## 4-atom palladium cluster on the (111) surface of silver
r²SCAN+rVV10 results
remark: this method missed its lab check; reactions weren't searched for, so a lower one may exist
energy of a form that breaks surface bonds, relative to the lowest intact form: -0.33 eV